Calculated properties

r2SCAN+U+rVV10 gives the (1-10) face of Y3CuO6 in P-1, triclinic an ionization potential of 6.19 eV. r²SCAN gives Zn27Se26 in Imm2, orthorhombic (spin polarization neglected) a volume of 22.9 Å³/atom. r2SCAN+U predicts that BiFeO4 in Pnc2 has an energy of a vacancy of O in a face of 0.23 eV. r²SCAN gives Ac3V2N6 in I4/mmm a formation energy of -1.42 eV/atom. r²SCAN gives GaTi4Ge3Te4 in P-42m, tetragonal a volume of 21.5 Å³/atom. r²SCAN gives Na4Mg4RuBi3 in P-1, triclinic a bulk modulus of 26 GPa. r²SCAN gives the (011) face of Sr4La5In5Ta2O24 in P-1, triclinic a surface energy of 1.10 J/m2. r2SCAN+rVV10 gives In6As2Se5S in Pmm2, orthorhombic a formation energy of -0.57 eV/atom.